When a free-standing (0001) film of 7 cation layers cut from wurtzite (P63mc) ZnO (2×2 cell, with 2 × (OH⁻ added on the positive face and H⁺ added on the negative face), doped with 1 Be for Zn per 36 Å² cell, dopants in the outermost cation layer at the polarization's positive face) is calculated with r2SCAN+rVV10 (remark: not checked against measurements), the solution energy (taking up wurtzite BeO and giving off wurtzite ZnO) is 0.543 eV per Be.